Relaxed structures from a DFT study of these cases:
- B on Si's site with added H near the interface of pseudomorphic Si0.75Ge0.25 on Si(001)
- B on Si's site near the interface of pseudomorphic Si0.75Ge0.25 on Si(001)

They can include metastable forms and reference structures, such as a clean host or a free molecule. Learned potentials proposed many of the starting structures, and made any amorphous part.

A periodic cell (BGe30Si209, charge -1), relaxed in r2SCAN:
240
Lattice="12.174 0 0 0 12.174 0 0 0 32.9198" pbc="T T T"
Si 7.914 0.6 0.669
Si 11.56 1.853 0.678
Si 3.034 3.031 0.696
Si 6.675 4.283 0.671
Ge 10.336 5.476 0.697
Si 1.825 6.684 0.697
Si 5.466 7.925 0.691
Ge 9.118 9.134 0.699
Ge 0.626 10.308 0.678
Si 4.27 11.562 0.698
Si 6.102 6.106 2.042
Ge 0.01 0.025 2.076
Si 3.658 1.213 2.067
Ge 7.306 2.442 2.07
Si 10.963 3.634 2.092
Si 2.403 4.849 2.051
Si 9.746 7.309 2.108
Si 1.227 8.48 2.099
Si 4.855 9.737 2.076
Si 8.471 10.979 2.074
Ge 4.246 5.496 3.43
Si 7.907 6.708 3.429
Si 1.861 0.609 3.458
Si 5.467 1.797 3.452
Si 9.159 3.029 3.468
Si 0.598 4.274 3.451
Si 11.577 7.894 3.469
Si 3.037 9.135 3.459
Si 6.669 10.353 3.452
Ge 10.304 11.568 3.488
Si 6.085 0.003 4.835
Ge 8.529 4.877 4.848
Si 3.61 7.318 4.836
Si 7.293 8.516 4.785
Si 10.97 9.71 4.824
Si 2.463 10.973 4.82
Si 9.717 1.243 4.888
Ge 1.207 2.434 4.862
Ge 4.867 3.626 4.871
Si 0.001 6.077 4.852
Si 7.885 0.64 6.221
Si 10.379 5.464 6.25
Si 1.82 6.682 6.223
Ge 5.478 7.884 6.203
Ge 9.132 9.08 6.201
Ge 0.617 10.366 6.221
Si 4.258 11.614 6.199
Si 11.532 1.825 6.267
Si 3.028 3.049 6.28
Si 6.704 4.252 6.26
Si 12.171 0.027 7.643
Si 3.653 1.225 7.62
Si 7.301 2.439 7.621
Si 10.956 3.65 7.639
Si 2.427 4.877 7.624
Si 6.079 6.053 7.626
Si 9.72 7.249 7.62
Si 1.207 8.498 7.585
Ge 4.88 9.785 7.601
Ge 8.535 10.975 7.615
Si 1.831 0.629 8.994
Si 5.474 1.853 8.984
Si 9.123 3.03 9.001
Si 0.611 4.265 9.005
Si 4.26 5.445 8.992
Si 7.902 6.649 8.979
Ge 11.553 7.915 9.006
Ge 3.004 9.143 9.004
Si 6.708 10.354 9.006
Si 10.373 11.575 9.027
Ge 6.115 0.026 10.383
Si 9.73 1.212 10.375
Si 1.25 2.452 10.367
Si 4.865 3.645 10.388
Si 8.485 4.844 10.362
Si 0.023 6.075 10.391
Ge 3.657 7.268 10.414
Ge 7.312 8.503 10.385
Si 10.951 9.761 10.417
Si 2.377 10.986 10.38
Ge 10.319 5.508 11.745
Si 7.949 0.628 11.797
Ge 11.587 1.798 11.756
Si 3.044 3.053 11.769
Si 6.686 4.256 11.763
Si 1.807 6.672 11.801
Si 5.496 7.872 11.804
Si 9.136 9.16 11.789
Si 0.606 10.343 11.777
Ge 4.22 11.578 11.772
Si 7.32 2.453 13.14
Si 1.237 8.524 13.135
Si 3.613 1.24 13.162
Ge 10.953 3.66 13.191
Si 2.445 4.863 13.161
Si 6.092 6.06 13.171
Si 9.697 7.337 13.152
Ge 4.879 9.712 13.193
Si 8.529 10.973 13.166
Si 0.009 12.136 13.174
Si 1.827 0.574 14.532
Ge 5.477 1.828 14.544
Si 0.645 4.257 14.538
Si 4.26 5.473 14.543
Si 7.904 6.702 14.541
Ge 11.553 7.946 14.523
Si 10.354 11.56 14.534
Si 9.089 3.073 14.556
Si 3.018 9.105 14.563
Si 6.73 10.358 14.564
Ge 9.723 1.226 15.932
Ge 1.228 2.417 15.936
Si 4.866 3.675 15.944
Si 8.506 4.89 15.928
Ge 0.017 6.073 15.944
Si 3.655 7.293 15.921
Si 7.312 8.523 15.919
Si 10.947 9.773 15.938
Si 2.431 10.941 15.915
Si 6.089 12.15 15.943
Si 7.888 0.591 17.328
Si 11.561 1.836 17.342
Si 3.07 3.045 17.328
Si 6.686 4.279 17.303
Si 10.323 5.468 17.311
Si 1.86 6.703 17.325
Si 5.48 7.918 17.281
Si 9.131 9.13 17.293
Si 0.608 10.356 17.294
Si 4.252 11.553 17.288
Si 3.651 1.197 18.674
Si 7.296 2.441 18.66
Si 10.956 3.669 18.691
Si 2.441 4.87 18.682
Si 6.069 6.102 18.672
Si 9.741 7.308 18.66
Si 1.222 8.531 18.668
Si 4.864 9.734 18.655
Si 8.532 10.942 18.681
Si 0.002 12.171 18.675
Si 5.475 1.828 20.026
Si 9.124 3.038 20.028
Si 7.909 6.702 20.017
Si 11.566 7.911 20.027
Si 3.047 9.138 20.033
Si 6.691 10.342 20.02
Si 10.37 11.539 20.05
Si 1.822 0.585 20.05
Si 0.615 4.29 20.054
Si 4.242 5.504 20.056
Si 9.742 1.207 21.381
Si 1.216 2.436 21.38
Si 4.863 3.659 21.383
Si 8.522 4.872 21.378
Si 0.039 6.129 21.43
Si 3.596 7.321 21.432
Si 7.3 8.521 21.384
Si 11.009 9.723 21.429
Si 2.398 10.921 21.431
Si 6.082 12.172 21.38
Si 7.912 0.597 22.736
Si 11.578 1.787 22.739
Si 3.026 3.086 22.741
Si 6.695 4.267 22.736
Si 10.358 5.478 22.729
Si 5.464 7.928 22.733
Si 9.14 9.115 22.731
Si 4.249 11.569 22.733
Si 1.755 6.91 22.889
Si 0.676 10.137 22.886
Si 3.632 1.234 24.085
Si 7.304 2.433 24.088
Si 10.972 3.638 24.084
Si 2.416 4.947 24.072
Si 6.098 6.104 24.091
Si 9.812 7.318 24.102
B 1.215 8.524 24.088
Si 4.792 9.725 24.103
Si 8.507 10.937 24.093
Si 0.013 12.099 24.072
Si 11.774 7.983 25.285
Si 2.829 9.064 25.285
Si 1.809 0.6 25.444
Si 5.469 1.825 25.44
Si 9.136 3.042 25.441
Si 0.62 4.274 25.444
Si 4.258 5.49 25.442
Si 7.95 6.708 25.434
Si 6.655 10.332 25.435
Si 10.346 11.554 25.445
Si 0.009 6.142 26.745
Si 3.61 7.345 26.741
Si 10.994 9.7 26.746
Si 2.42 10.905 26.743
Si 9.738 1.213 26.799
Si 1.215 2.437 26.795
Si 4.865 3.656 26.794
Si 8.524 4.872 26.796
Si 7.304 8.52 26.794
Si 6.076 12.167 26.795
Si 10.364 5.501 28.125
Si 1.827 6.696 28.139
Si 5.45 7.917 28.117
Si 9.155 9.124 28.124
Si 0.606 10.351 28.139
Si 4.236 11.539 28.127
Si 7.905 0.605 28.152
Si 11.565 1.832 28.159
Si 3.042 3.042 28.155
Si 6.691 4.26 28.152
Si 3.643 1.202 29.501
Si 7.295 2.431 29.515
Si 10.959 3.671 29.505
Si 2.432 4.875 29.508
Si 6.061 6.093 29.494
Si 9.732 7.303 29.502
Si 1.218 8.524 29.502
Si 4.869 9.731 29.499
Si 8.533 10.949 29.498
Si 0.003 12.172 29.509
Si 1.824 0.606 30.877
Si 5.466 1.817 30.875
Si 9.126 3.049 30.866
Si 0.613 4.266 30.874
Si 4.251 5.478 30.879
Si 7.892 6.7 30.853
Si 11.563 7.91 30.858
Si 3.049 9.123 30.869
Si 6.696 10.344 30.858
Si 10.35 11.573 30.867
Si 9.741 1.223 32.237
Si 1.216 2.437 32.238
Si 4.851 3.647 32.242
Si 8.486 4.87 32.215
Si 0.014 6.099 32.23
Si 7.272 8.514 32.223
Si 10.951 9.735 32.205
Si 2.471 10.957 32.225
Si 6.088 12.165 32.236
Si 3.645 7.303 32.251

A periodic cell (BGe30Si209, net moment 1 μB), relaxed in r2SCAN:
240
Lattice="12.174 0 0 0 12.174 0 0 0 32.9198" pbc="T T T"
Si 7.917 0.598 0.669
Si 11.564 1.851 0.678
Si 3.039 3.029 0.696
Si 6.679 4.281 0.671
Ge 10.341 5.474 0.696
Si 1.829 6.682 0.696
Si 5.47 7.923 0.691
Ge 9.122 9.132 0.698
Ge 0.63 10.306 0.678
Si 4.274 11.56 0.698
Si 6.105 6.105 2.042
Ge 0.012 0.025 2.076
Si 3.661 1.213 2.067
Ge 7.309 2.442 2.07
Si 10.966 3.633 2.092
Si 2.407 4.849 2.051
Si 9.749 7.308 2.108
Si 1.23 8.479 2.098
Si 4.858 9.736 2.076
Si 8.473 10.979 2.074
Ge 4.251 5.495 3.431
Si 7.912 6.707 3.429
Si 1.866 0.608 3.458
Si 5.471 1.796 3.453
Si 9.163 3.027 3.467
Si 0.603 4.273 3.451
Si 11.581 7.892 3.468
Si 3.042 9.134 3.458
Si 6.673 10.352 3.452
Ge 10.308 11.566 3.487
Si 6.088 0.003 4.835
Ge 8.533 4.878 4.848
Si 3.613 7.319 4.837
Si 7.296 8.517 4.786
Si 10.973 9.709 4.824
Si 2.466 10.973 4.82
Si 9.721 1.243 4.888
Ge 1.21 2.434 4.862
Ge 4.87 3.626 4.871
Si 0.005 6.077 4.852
Si 7.89 0.64 6.221
Si 10.384 5.464 6.249
Si 1.825 6.683 6.224
Ge 5.482 7.884 6.203
Ge 9.137 9.08 6.201
Ge 0.621 10.367 6.221
Si 4.263 11.614 6.2
Si 11.537 1.825 6.267
Si 3.032 3.049 6.28
Si 6.709 4.252 6.261
Si 0 0.028 7.643
Si 3.657 1.226 7.621
Si 7.305 2.441 7.622
Si 10.96 3.651 7.639
Si 2.43 4.878 7.625
Si 6.082 6.055 7.626
Si 9.724 7.25 7.62
Si 1.21 8.5 7.585
Ge 4.883 9.786 7.601
Ge 8.539 10.977 7.616
Si 1.835 0.63 8.994
Si 5.479 1.855 8.984
Si 9.129 3.032 9.001
Si 0.616 4.266 9.005
Si 4.265 5.446 8.992
Si 7.908 6.65 8.98
Ge 11.558 7.916 9.006
Ge 3.009 9.145 9.005
Si 6.713 10.355 9.006
Si 10.378 11.576 9.027
Ge 6.118 0.029 10.383
Si 9.733 1.215 10.376
Si 1.254 2.455 10.367
Si 4.869 3.647 10.389
Si 8.489 4.846 10.363
Si 0.027 6.078 10.391
Ge 3.661 7.271 10.415
Ge 7.316 8.506 10.385
Si 10.954 9.764 10.417
Si 2.38 10.989 10.381
Ge 10.324 5.511 11.746
Si 7.954 0.63 11.797
Ge 11.592 1.801 11.756
Si 3.049 3.055 11.769
Si 6.691 4.258 11.763
Si 1.812 6.675 11.801
Si 5.501 7.875 11.804
Si 9.141 9.163 11.79
Si 0.61 10.345 11.778
Ge 4.225 11.58 11.773
Si 7.323 2.457 13.141
Si 1.24 8.528 13.136
Si 3.616 1.244 13.162
Ge 10.955 3.664 13.192
Si 2.449 4.867 13.161
Si 6.096 6.064 13.172
Si 9.7 7.34 13.153
Ge 4.882 9.715 13.194
Si 8.532 10.976 13.168
Si 0.012 12.14 13.175
Si 1.832 0.578 14.533
Ge 5.482 1.831 14.545
Si 0.651 4.26 14.538
Si 4.265 5.477 14.544
Si 7.909 6.706 14.542
Ge 11.558 7.949 14.524
Si 10.358 11.563 14.535
Si 9.094 3.077 14.557
Si 3.023 9.108 14.564
Si 6.735 10.361 14.565
Ge 9.725 1.231 15.934
Ge 1.231 2.422 15.937
Si 4.868 3.68 15.944
Si 8.508 4.895 15.93
Ge 0.019 6.077 15.944
Si 3.657 7.297 15.922
Si 7.315 8.528 15.921
Si 10.949 9.777 15.94
Si 2.434 10.946 15.917
Si 6.092 12.155 15.945
Si 7.893 0.594 17.329
Si 11.565 1.839 17.343
Si 3.075 3.048 17.33
Si 6.691 4.282 17.304
Si 10.328 5.472 17.312
Si 1.865 6.706 17.326
Si 5.484 7.922 17.282
Si 9.135 9.134 17.295
Si 0.612 10.36 17.295
Si 4.256 11.557 17.29
Si 0.003 0.002 18.677
Si 3.653 1.202 18.675
Si 7.298 2.446 18.662
Si 10.958 3.674 18.692
Si 2.442 4.874 18.683
Si 6.07 6.107 18.673
Si 9.743 7.313 18.663
Si 1.223 8.536 18.668
Si 4.866 9.739 18.657
Si 8.534 10.948 18.683
Si 5.479 1.831 20.027
Si 9.129 3.042 20.029
Si 7.913 6.704 20.019
Si 11.571 7.914 20.029
Si 3.051 9.14 20.034
Si 6.696 10.345 20.021
Si 1.826 0.588 20.051
Si 0.619 4.293 20.056
Si 4.246 5.506 20.057
Si 10.374 11.543 20.051
Si 6.084 0.002 21.381
Si 9.743 1.211 21.382
Si 1.217 2.44 21.381
Si 4.864 3.664 21.384
Si 8.523 4.877 21.38
Si 0.039 6.133 21.431
Si 3.597 7.325 21.433
Si 7.3 8.525 21.385
Si 11.009 9.729 21.431
Si 2.398 10.926 21.431
Si 7.916 0.599 22.736
Si 11.581 1.788 22.74
Si 3.03 3.087 22.742
Si 6.699 4.268 22.737
Si 10.362 5.48 22.731
Si 5.469 7.928 22.734
Si 9.144 9.116 22.731
Si 4.253 11.569 22.733
Si 1.76 6.911 22.891
Si 0.681 10.139 22.887
Si 3.634 1.237 24.085
Si 7.305 2.435 24.089
Si 10.972 3.641 24.085
Si 2.416 4.949 24.074
Si 6.099 6.105 24.092
Si 9.812 7.321 24.104
B 1.212 8.528 24.088
Si 4.793 9.728 24.103
Si 8.507 10.94 24.092
Si 0.013 12.102 24.072
Si 11.777 7.982 25.286
Si 2.835 9.062 25.283
Si 1.814 0.598 25.442
Si 5.473 1.824 25.44
Si 9.14 3.041 25.441
Si 0.623 4.273 25.445
Si 4.263 5.488 25.442
Si 7.954 6.707 25.434
Si 6.658 10.331 25.434
Si 10.349 11.553 25.444
Si 0.008 6.143 26.745
Si 3.61 7.345 26.74
Si 10.992 9.7 26.746
Si 2.421 10.905 26.742
Si 9.739 1.213 26.799
Si 1.216 2.437 26.794
Si 4.866 3.656 26.794
Si 8.524 4.873 26.796
Si 7.303 8.52 26.793
Si 6.076 12.167 26.795
Si 10.367 5.499 28.125
Si 1.831 6.693 28.138
Si 5.453 7.914 28.116
Si 9.157 9.122 28.123
Si 0.61 10.348 28.137
Si 4.239 11.537 28.126
Si 7.909 0.603 28.151
Si 11.568 1.829 28.157
Si 3.046 3.039 28.154
Si 6.695 4.258 28.152
Si 3.646 1.201 29.5
Si 7.297 2.43 29.514
Si 10.96 3.67 29.504
Si 2.434 4.873 29.508
Si 6.062 6.092 29.494
Si 9.733 7.303 29.502
Si 1.219 8.523 29.501
Si 4.87 9.731 29.498
Si 8.534 10.948 29.498
Si 0.005 12.171 29.508
Si 1.828 0.604 30.875
Si 5.47 1.815 30.875
Si 9.13 3.046 30.865
Si 0.617 4.263 30.873
Si 4.255 5.476 30.878
Si 7.896 6.698 30.853
Si 11.567 7.907 30.857
Si 3.053 9.12 30.867
Si 6.699 10.342 30.857
Si 10.354 11.57 30.866
Si 9.743 1.222 32.237
Si 1.219 2.436 32.237
Si 4.854 3.646 32.242
Si 8.489 4.869 32.215
Si 0.017 6.097 32.229
Si 3.648 7.301 32.249
Si 7.274 8.514 32.222
Si 10.953 9.734 32.205
Si 2.473 10.956 32.224
Si 6.09 12.164 32.235

A periodic cell (BGe30Si209, charge +1), relaxed in r2SCAN:
240
Lattice="12.174 0 0 0 12.174 0 0 0 32.9198" pbc="T T T"
Si 7.917 0.597 0.668
Si 11.565 1.85 0.676
Si 3.039 3.028 0.695
Si 6.679 4.28 0.671
Ge 10.341 5.472 0.695
Si 1.829 6.68 0.694
Si 5.47 7.921 0.69
Ge 9.122 9.13 0.697
Ge 0.63 10.305 0.677
Si 4.273 11.559 0.697
Si 6.103 6.106 2.042
Ge 0.01 0.025 2.076
Si 3.659 1.213 2.067
Ge 7.308 2.442 2.07
Si 10.965 3.634 2.092
Si 2.405 4.849 2.05
Si 9.747 7.308 2.107
Si 1.228 8.479 2.097
Si 4.856 9.736 2.075
Si 8.471 10.979 2.073
Ge 4.251 5.494 3.431
Si 7.912 6.707 3.429
Si 1.866 0.606 3.458
Si 5.471 1.795 3.452
Si 9.164 3.026 3.467
Si 0.604 4.273 3.45
Si 11.582 7.891 3.467
Si 3.042 9.133 3.457
Si 6.673 10.352 3.451
Ge 10.308 11.565 3.486
Si 6.087 0.003 4.835
Ge 8.531 4.878 4.848
Si 3.611 7.32 4.837
Si 7.295 8.518 4.786
Si 10.971 9.71 4.824
Si 2.464 10.973 4.82
Si 9.719 1.244 4.887
Ge 1.209 2.435 4.862
Ge 4.869 3.627 4.871
Si 0.004 6.078 4.852
Si 7.89 0.639 6.221
Si 10.385 5.464 6.249
Si 1.826 6.683 6.224
Ge 5.483 7.883 6.203
Ge 9.138 9.08 6.201
Ge 0.621 10.366 6.221
Si 4.263 11.614 6.199
Si 11.537 1.824 6.266
Si 3.033 3.048 6.28
Si 6.71 4.252 6.26
Si -0.001 0.029 7.643
Si 3.656 1.227 7.621
Si 7.305 2.442 7.623
Si 10.959 3.652 7.64
Si 2.429 4.879 7.625
Si 6.081 6.056 7.626
Si 9.722 7.251 7.62
Si 1.209 8.502 7.586
Ge 4.881 9.787 7.601
Ge 8.538 10.978 7.616
Si 1.836 0.63 8.993
Si 5.48 1.855 8.984
Si 9.13 3.032 9.001
Si 0.617 4.266 9.005
Si 4.266 5.445 8.992
Si 7.909 6.65 8.98
Ge 11.559 7.916 9.007
Ge 3.011 9.145 9.005
Si 6.714 10.354 9.005
Si 10.38 11.576 9.028
Ge 6.117 0.03 10.383
Si 9.732 1.217 10.376
Si 1.254 2.456 10.368
Si 4.869 3.648 10.39
Si 8.488 4.848 10.363
Si 0.027 6.079 10.392
Ge 3.66 7.272 10.415
Ge 7.316 8.507 10.386
Si 10.954 9.765 10.418
Si 2.38 10.991 10.382
Ge 10.326 5.511 11.746
Si 7.955 0.63 11.797
Ge 11.594 1.801 11.756
Si 3.05 3.055 11.769
Si 6.692 4.259 11.764
Si 1.814 6.675 11.801
Si 5.503 7.875 11.804
Si 9.142 9.163 11.79
Si 0.612 10.345 11.778
Ge 4.228 11.58 11.773
Si 7.322 2.458 13.141
Si 1.241 8.53 13.137
Si 3.616 1.246 13.163
Ge 10.955 3.665 13.192
Si 2.449 4.868 13.162
Si 6.096 6.066 13.173
Si 9.7 7.342 13.154
Ge 4.881 9.717 13.195
Si 8.531 10.978 13.169
Si 0.012 12.142 13.176
Si 1.834 0.578 14.534
Ge 5.484 1.831 14.546
Si 0.653 4.26 14.538
Si 4.267 5.477 14.545
Si 7.911 6.706 14.543
Ge 11.56 7.949 14.524
Si 10.36 11.563 14.536
Si 9.096 3.077 14.558
Si 3.025 9.108 14.565
Si 6.736 10.361 14.566
Ge 9.725 1.232 15.935
Ge 1.231 2.424 15.939
Si 4.868 3.681 15.945
Si 8.509 4.897 15.931
Ge 0.019 6.079 15.945
Si 3.658 7.299 15.923
Si 7.315 8.529 15.922
Si 10.949 9.778 15.941
Si 2.434 10.948 15.918
Si 6.091 12.157 15.945
Si 7.895 0.595 17.331
Si 11.567 1.839 17.344
Si 3.077 3.048 17.331
Si 6.694 4.283 17.305
Si 10.331 5.472 17.313
Si 1.868 6.706 17.326
Si 5.487 7.923 17.283
Si 9.137 9.135 17.297
Si 0.615 10.36 17.296
Si 4.258 11.557 17.291
Si 0.003 0.004 18.677
Si 3.652 1.203 18.678
Si 7.298 2.448 18.663
Si 10.958 3.675 18.694
Si 2.442 4.876 18.684
Si 6.069 6.109 18.674
Si 9.742 7.315 18.664
Si 1.222 8.537 18.669
Si 4.866 9.741 18.658
Si 8.533 10.95 18.685
Si 5.481 1.831 20.028
Si 9.131 3.042 20.031
Si 7.915 6.703 20.019
Si 11.573 7.914 20.031
Si 3.053 9.14 20.035
Si 6.697 10.346 20.023
Si 1.827 0.588 20.052
Si 0.621 4.293 20.056
Si 4.249 5.507 20.058
Si 10.376 11.543 20.052
Si 6.083 0.004 21.381
Si 9.742 1.213 21.383
Si 1.217 2.442 21.382
Si 4.864 3.665 21.385
Si 8.523 4.879 21.381
Si 0.039 6.134 21.432
Si 3.596 7.327 21.433
Si 7.299 8.526 21.385
Si 11.008 9.731 21.431
Si 2.396 10.926 21.432
Si 7.917 0.599 22.737
Si 11.583 1.788 22.74
Si 3.033 3.087 22.743
Si 6.701 4.268 22.738
Si 10.365 5.479 22.732
Si 5.471 7.927 22.734
Si 9.146 9.116 22.732
Si 4.254 11.569 22.733
Si 1.764 6.91 22.892
Si 0.682 10.138 22.887
Si 3.632 1.237 24.085
Si 7.304 2.436 24.089
Si 10.971 3.642 24.086
Si 2.416 4.95 24.075
Si 6.098 6.106 24.092
Si 9.809 7.322 24.103
B 1.207 8.53 24.088
Si 4.79 9.728 24.101
Si 8.503 10.941 24.092
Si 0.01 12.103 24.071
Si 11.779 7.98 25.286
Si 2.836 9.059 25.281
Si 1.814 0.596 25.442
Si 5.474 1.822 25.439
Si 9.141 3.039 25.441
Si 0.625 4.271 25.445
Si 4.265 5.487 25.443
Si 7.956 6.705 25.435
Si 6.658 10.329 25.433
Si 10.349 11.55 25.442
Si 0.007 6.143 26.744
Si 3.608 7.344 26.739
Si 10.989 9.7 26.745
Si 2.419 10.905 26.741
Si 9.737 1.212 26.798
Si 1.214 2.436 26.794
Si 4.865 3.655 26.793
Si 8.523 4.873 26.796
Si 7.301 8.52 26.793
Si 6.074 12.166 26.794
Si 7.909 0.6 28.149
Si 10.369 5.498 28.124
Si 1.832 6.691 28.137
Si 5.453 7.912 28.116
Si 9.157 9.12 28.122
Si 0.61 10.345 28.136
Si 4.239 11.535 28.125
Si 11.569 1.827 28.156
Si 3.046 3.036 28.153
Si 6.697 4.256 28.151
Si 3.644 1.2 29.499
Si 7.295 2.429 29.513
Si 10.958 3.67 29.503
Si 2.432 4.872 29.506
Si 6.06 6.091 29.493
Si 9.73 7.303 29.501
Si 1.217 8.522 29.5
Si 4.867 9.73 29.497
Si 8.531 10.948 29.497
Si 0.002 12.171 29.507
Si 1.829 0.602 30.874
Si 5.47 1.813 30.873
Si 9.13 3.044 30.864
Si 0.617 4.261 30.871
Si 4.255 5.473 30.877
Si 7.896 6.696 30.852
Si 11.567 7.905 30.857
Si 3.053 9.117 30.866
Si 6.699 10.34 30.856
Si 10.353 11.568 30.864
Si 9.741 1.221 32.236
Si 1.217 2.435 32.237
Si 4.852 3.646 32.241
Si 8.487 4.869 32.214
Si 0.015 6.096 32.228
Si 3.646 7.3 32.248
Si 7.271 8.513 32.222
Si 10.95 9.734 32.205
Si 2.47 10.955 32.223
Si 6.088 12.164 32.234
